Calculations on AlH5 [P2/m] with r²SCAN+rVV10 yield a m*e (∥ layers) of 0.28 m_e, a conduction-band density-of-states effective mass of 0.91 m_e, a Nc at 300 K of 2.2e+19 per cm³, a CB1–CB2 separation of 2.48 eV, a hole effective mass mh* of 0.78 m_e and an in-plane effective mass of holes of 0.53 m_e.

With r²SCAN+rVV10, we obtain for Cd(BF4)I [C2/m] a m*e (∥ layers) of 0.61 m_e, a conduction-band density-of-states effective mass of 0.59 m_e, a Nc at 300 K of 1.1e+19 per cm³, a CB1–CB2 separation of 0.81 eV, a hole effective mass mh* of 3.5 m_e and an in-plane effective mass of holes of 2.9 m_e.

Calculations on AgRuF7 [P21/c] with r²SCAN yield a m*e (∥ layers) of 1.8 m_e, a conduction-band density-of-states effective mass of 8.3 m_e, a Nc at 300 K of 6e+20 per cm³, a gap to the next-higher conduction band in the same spin channel of 0.00 eV, a hole effective mass mh* of 2.4 m_e and an in-plane effective mass of holes of 1.6 m_e.

Calculations on AgSeO3 [P-1] with r²SCAN+rVV10 yield a m*e (∥ layers) of 3.6 m_e, a conduction-band density-of-states effective mass of 4.5 m_e, a Nc at 300 K of 2.4e+20 per cm³, a gap to the next-higher conduction band in the same spin channel of 3.73 eV, a hole effective mass mh* of 4.2 m_e and an in-plane effective mass of holes of 3.9 m_e.